HISS run on 4H-SiC, Mg-on-Si substitution adjacent to a C interstitial, quasi-cubic (k) Si site, total magnetic moment 1 μB for q = +1 and 0 μB for q = 0, metastable configuration for q = 0 (remark: it has rearranged away from the named sites) finished: configuration coordinate displacement ΔQ for the +1/0 transition = 1.51 amu^½ Å, maximum ionic displacement between the +1 and 0 charge states = 0.21 Å